AlRu2Ca2 (Cmce, No. 64) was studied in r2SCAN meta-GGA, where its total magnetic moment per atom equals 0.00 Bohr magnetons per atom. Within r2SCAN meta-GGA, ilmenite-type magnesium metastannate (R-3, No. 148) is found to have a total magnetic moment per atom of 0.00 Bohr magnetons per atom. VSbO5 (C2/c, No. 15) was studied in r²SCAN+rVV10, where its total magnetic moment per atom equals 0.00 Bohr magnetons per atom. Within r2SCAN meta-GGA, PtSm2Ge3 (Pmm2, No. 25) (remark: 4f moments left out) is found to have a total magnetic moment per atom of 0.00 Bohr magnetons per atom. LiYTe2 (P-3m1) was studied in r²SCAN+rVV10, where its total magnetic moment per atom equals 0.00 Bohr magnetons per atom. CsCl-type MgRh (Pm-3m) was studied in DFT (PBE), where its total magnetic moment per atom equals 0.00 Bohr magnetons per atom. Eu2O5C (C2, No. 5) was studied in r2SCAN meta-GGA (remark: the magnetic order is undecided), where its total magnetic moment per atom equals 1.50 Bohr magnetons per atom. NbSiAs2Te (P3m1, No. 156) was studied in r²SCAN+rVV10 (remark: the magnetic order is undecided), where its total magnetic moment per atom equals 0.18 Bohr magnetons per atom. Within r²SCAN+rVV10, alpha-gallium germanium telluride is found to have a total magnetic moment per atom of 0.00 Bohr magnetons per atom. Within r2SCAN meta-GGA, ThB6 (thorium hexaboride) (Pm-3m, No. 221) is found to have a total magnetic moment per atom of 0.00 Bohr magnetons per atom. Within r²SCAN+rVV10, SnHgCl6 (R-3, No. 148) is found to have a total magnetic moment per atom of 0.00 Bohr magnetons per atom. CdNiY (P-62m, No. 189) was studied in r2SCAN meta-GGA, where its total magnetic moment per atom equals 0.00 Bohr magnetons per atom. Within r²SCAN+rVV10, CdLi2Cl4 (Imma, No. 74) is found to have a total magnetic moment per atom of 0.00 Bohr magnetons per atom. MoNa4O5 (P-1, No. 2) was studied in r2SCAN meta-GGA, where its total magnetic moment per atom equals 0.00 Bohr magnetons per atom. Within r²SCAN+rVV10, TlSrCl3 (Pnma) is found to have a total magnetic moment per atom of 0.00 Bohr magnetons per atom. Within r2SCAN meta-GGA, Ba2CdAs2 (Pmmn) is found to have a total magnetic moment per atom of 0.00 Bohr magnetons per atom. CsSnCl3 (cesium tin trichloride) (R3m, No. 160) was studied in r²SCAN+rVV10, where its total magnetic moment per atom equals 0.00 Bohr magnetons per atom. Within r2SCAN meta-GGA, AcGaO3 (Pm-3m, No. 221) is found to have a total magnetic moment per atom of 0.00 Bohr magnetons per atom. Within r2SCAN meta-GGA, Pd2Lu2Sm (R3, No. 146) (remark: 4f moments left out) is found to have a total magnetic moment per atom of 0.00 Bohr magnetons per atom. Within r2SCAN meta-GGA, Ga2RuAc (Cmcm, No. 63) is found to have a total magnetic moment per atom of 0.00 Bohr magnetons per atom. ilmenite-type MgGeO3 (R-3) was studied in r2SCAN meta-GGA, where its total magnetic moment per atom equals 0.00 Bohr magnetons per atom. Cs4LiSiO4 (P-1) was studied in DFT (PBE), where its total magnetic moment per atom equals 0.00 Bohr magnetons per atom. Within r2SCAN meta-GGA, L10 manganese aluminum is found to have a total magnetic moment per atom of 0.00 Bohr magnetons per atom. full-Heusler SnTiCo2 was studied in r2SCAN meta-GGA, where its total magnetic moment per atom equals 0.50 Bohr magnetons per atom. Measurements on SnTiCo2 (Fm-3m) find a saturation moment per atom of 0.5 μB (L2_1 Heusler). Within r2SCAN meta-GGA, MgIBr (P-3m1, No. 164) is found to have a total magnetic moment per atom of 0.00 Bohr magnetons per atom. Within r²SCAN+U, FeLi3O4 (Cmmm, No. 65) is found to have a total magnetic moment per atom of 0.00 Bohr magnetons per atom. Within r²SCAN+rVV10, Ga3YBr6 (R3, No. 146) is found to have a total magnetic moment per atom of 0.00 Bohr magnetons per atom. Within r2SCAN meta-GGA, GaPt2Zr2Sb (Pmc21, No. 26) (remark: the magnetic order is undecided) is found to have a total magnetic moment per atom of 0.09 Bohr magnetons per atom. RhYSi (Pnma, No. 62) was studied in r2SCAN meta-GGA, where its total magnetic moment per atom equals 0.00 Bohr magnetons per atom. Within r²SCAN+rVV10, Ag3TeI (R3, No. 146) is found to have a total magnetic moment per atom of 0.00 Bohr magnetons per atom. Within r2SCAN meta-GGA, ZrHf2TlS6 (C2/m, No. 12) is found to have a total magnetic moment per atom of 0.00 Bohr magnetons per atom. Within DFT (PBEsol), C15 LaPt2 (Fd-3m) is found to have a total magnetic moment per atom of 0.00 Bohr magnetons per atom.